Simulation summary

According to PET-OMAD-S (machine-learned potential), BeZn₃S₄ in No. 156 has a shear modulus (VRH average) of 37.02 GPa, a Young's modulus (Voigt–Reuss–Hill average) of 96.09 GPa, a C11 of 127.6 GPa, a C12 of 56.77 GPa, a C13 of 46.05 GPa and a C33 of 161.3 GPa.
At the LDA (VWN) level, rock-salt lead monoselenide in No. 225 (started as rocksalt) (remark: doubtful: it includes the strain energy of another functional's geometry) shows an E − E(Cmcm) of -44.98 meV atom⁻¹.
According to SevenNet-l3i5 (machine-learned potential), a sheet of ZrS2 (+0.75% biaxial strain in its plane) has a minimum optical phonon frequency ω_min at the Γ point (imaginary modes negative) of 149.3 cm^-1.
According to revPBE+D3(BJ), Ga₄NP₃ in No. 115 (+4.5% shear strain between [100] and [001]) has a hole effective mass (harmonic mean over directions) of 0.200 m₀, a strain-induced change in total energy of 7.791 meV atom⁻¹ and a shear stress σs of 3.093 GPa.